Mo2SSeTe2, two-dimensional (2D) nanosheet
functional: N12
theoretical widest gap in the density of states around E$_F$: 1.199 eV
theoretical energy gap between occupied and unoccupied states: 1.199 eV

Zr$_4$C$_2$NO [R$\bar{3}$m, #166], neutral H in an interstitial position ($\mathrm{H_{i}}$), 32-atom host supercell
functional: OFR2
electronic density of states near the Fermi level (within about 0.4 eV): 0.303 states/eV per atom

Ni$_2$HfGe$_2$ (nickel hafnium germanide) [P4/nmm, #129], (1 0 0) face, 3.8 Å slab
functional: DFT (LDA)
work function φ: 4.7 eV

Ca4Al3GaO10 [Cm]
functional: hybrid DFT (HSE06)
remark: doubtful: it includes the strain energy of another functional's geometry
mixing energy relative to Ca$_2$Ga$_2$O$_5$ and Ca$_2$Al$_2$O$_5$ in the Ima2 structure: -2.107 meV per atom

TaNb14Rh [P4/mmm]
functional: DFT (r2SCAN)
unit-cell parameter a: 6.562 Å
c: 6.553 Å

Ta$_5$Nb$_2$Ni$_6$ intermetallic [R$\bar{3}$m, #166], (10$\bar{1}$1) face, 12.5 Å slab
functional: HISS
electronic density of states near the Fermi level (within about 0.2 eV): 0.655 states/eV per atom

W$_5$Ag$_3$ intermetallic [Immm, #71], (1 0 0) face, 6.7 Å slab
functional: DFT (r2SCAN)
remark: doubtful: the cells may differ in a second way, such as a distortion that only some of them made, so their differences needn't come from the stated change
electronic density of states near the Fermi level (within about 0.2 eV): 0.644 states/eV per atom

Cd$_3$Mg$_2$Se$_2$Te$_3$ [I$\bar{4}$m2, #119], Be on the Mg site ($\mathrm{Be_{Mg}}$), on 1 of 6 sublattice sites
functional: DD-PBE0
theoretical widest gap in the density of states around E$_F$: 2.048 eV
theoretical energy gap between occupied and unoccupied states: 2.048 eV

Ti$_2$NiAl$_3$ intermetallic [P6$_3$/mmc, #194]
functional: DFT-PBEsol
electronic density of states near the Fermi level (within about 0.4 eV): 0.926 states/eV per atom
spin polarization P close to the Fermi level: -7.08 %
modulus of rigidity (Hill average): 95.31 GPa
Young's modulus (Voigt–Reuss–Hill average): 230.9 GPa
c$_{11}$: 257.2 GPa
c$_{12}$: 57.05 GPa

NiCO$_5$ [P1, #1], neutral O self-interstitial ($\mathrm{O_{i}}$), 35-atom host supercell
functional: r²SCAN+rVV10
remark: doubtful: a missing or small moment may come from starting with too little spin, or none
total magnetic moment per cell: 10 μ_B

Pb4SSeTe2 [Pm, no. 6]
functional: DFT (r2SCAN)
unit-cell parameter a: 7.572 Å
lattice parameter b: 4.364 Å
c: 8.125 Å

TiRh5Zn2 [I4/mmm], (100) surface, 7.8 Å film
functional: DFT-PBEsol
E$_{surf}$: 2.4 J/m²

La$_2$Pd$_4$Ga$_3$Si (lanthanum palladium gallium silicide) [C222, #21], Zn on the Ga site ($\mathrm{Zn_{Ga}}$) (4-fold site), on 1 of 9 sublattice sites
functional: DFT (r2SCAN)
unit-cell parameter a: 6.167 Å
lattice parameter b: 6.289 Å
c: 9.946 Å
mean dopant–neighbour distance over the 4 closest atoms: 2.515 Å
per-atom volume change ΔV/V$_0$: -0.116 %

Ti$_5$PtZn$_2$ intermetallic [I4/mmm, #139]
functional: MACE-MPA-0 (machine-learned potential)
bulk modulus B: 126 GPa

Au$_2$Cu$_3$ intermetallic [P4/m, #83], Pt on the Au site ($\mathrm{Pt_{Au}}$), on 1 of 12 sublattice sites
functional: r²SCAN+rVV10
remark: doubtful: it includes the strain energy of another functional's geometry
substitutional energy: -0.4 eV

TaPt$_7$ intermetallic [C2/m, #12], neutral Ta antisite on the Pt site ($\mathrm{Ta_{Pt}}$) (next to 9 Pt and 3 Ta), supercell of 32 atoms, under tantalum-rich conditions
functional: DFT-PBEsol
formation enthalpy: -1.4 eV